First-principles data

Task: estimate the r2SCAN result for Ru2Co in P-3m1, #164 (remark: doubtful: it includes the strain energy of another functional's geometry).
Answer: ΔHf 0.22 eV per atom